Task: estimate the r²SCAN result for the 13 O atoms (those within 4 Å of the defect) at an O vacancy (charge +2; the missing O was bonded to 1 In, 2 Ga and 1 Zn; nearest metals Ga at 2.3 Å, In at 2.4 Å, Ga at 2.5 Å, Ga at 2.8 Å and Zn at 2.9 Å) in amorphous InGaZnO4 (remark: not checked against measurements; a learned potential made the glass; without the cell's charged background, about 0.2 eV higher per unit of positive charge).
Answer: mean O 1s binding energy shift in the initial-state approximation, relative to the same atoms without the defect 0.34 eV

Q: What does r²SCAN ΔSCF give for a Ti atom (bonded to 4 N at 2.02 to 2.20 Å and 2 O at 2.07 to 2.23 Å; 2.2 Å from the defect's centre; in the electrode's outer plane) at an N vacancy (in the electrode's outer plane) in a stack of amorphous HfO2 between TiN(001) electrodes with 5.2 more O per nm² (remark: atoms' shifts narrowly missed their lab check; one small model of the interface; the stack has a lower, rebuilt form; atoms move off their sites)?
A: The Ti 2p core-level shift relative to the same atom in the defect-free structure is -0.07 eV.